[PET-OMat-S (machine-learned potential)] PbSi₃C₂Ge₂ (space group P3m1): heat of formation = 0.6 eV atom⁻¹